{"compound": "elementary step SiF3I* + * → SiF3* + I* on CoSi2(111) with Si termination", "method": "r2SCAN+rVV10//rev-vdW-DF2", "remark": "not checked against measurements", "reaction energy (each species adsorbed separately) [eV]": -1.59}
{"compound": "Re(0001) with 1.0×10¹⁴ cm⁻² Br adsorbed on the terrace", "system": "etch step *Re + *Br → ReBr(g) (the Re is an adatom, and takes Br from the terrace), A = 1.05 nm² per surface cell", "method": "rev-vdW-DF2//r2SCAN+rVV10", "remark": "not checked against measurements", "reaction energy (to the adsorbed products, before desorption) [eV]": 0.35, "reaction energy (to the adsorbed product in its lowest form found) [eV]": -0.07}
{"compound": "reaction Ru(EtCp)2* → Ru(EtCp)* + (EtCp)* on Ru(10-15)", "method": "optB88-vdW//rev-vdW-DF2", "remark": "this method puts whole depositions too far uphill", "reaction energy (each species adsorbed separately) [eV]": -2.44}
{"compound": "amorphous Sc2O3 network", "system": "reaction Sc-O + H2O → Sc-OH + H-O of one molecule with one Sc-O bond, reaction at one typical 2.04 Å bond, where the attacked Sc has 5 O ligands and the departing O binds 4 Sc at 88°, 89° and 134° to that bond", "method": "r2SCAN+rVV10", "remark": "this method missed its lab check on reaction energies; a learned potential made the glass; other bonds change too; the search is unsure in glasses with a metal; the molecule falls apart with no barrier; the attacked bond doesn't fully break", "reaction energy (from the free gas and the empty glass, negative if favourable) [eV]": 0.60}
{"compound": "bare TiN(100)", "system": "reaction C6H6 → C6H5* + H* (by C-H scission, on the surface's metal atoms), 1.16 nm² cell", "method": "optB88-vdW//r2SCAN+rVV10", "remark": "not checked against measurements; its electronic state is in doubt", "reaction energy (from the separated reactants to the adsorbed products) [eV]": 0.44}
{"compound": "reaction AlH(Cp)* → Al(Cp)* + H* on Al/Sc-terminated Al3Sc(111)", "method": "RPBE//rev-vdW-DF2", "remark": "this method puts whole depositions too far uphill", "reaction energy (each species adsorbed separately) [eV]": -0.23}
{"compound": "loss of one Cl atom from adsorbed MoO2Cl to the Mo(111) surface, leaving MoO2* and Cl*", "method": "RPBE//rev-vdW-DF2", "remark": "this method puts whole depositions too far uphill", "reaction energy (each species adsorbed separately) [eV]": -0.01}
{"compound": "cyclo[C(O)CCHCH2CCHCHCH2]* → cyclo[CCCH2CHCHCCH2CH]* + O* on Rh(211)", "method": "RPBE//rev-vdW-DF2", "remark": "not checked against measurements", "reaction energy (each species adsorbed separately) [eV]": -0.01}